First-principles data

1. BiPS4 in Ibca: r2SCANh formation energy -0.4 eV/atom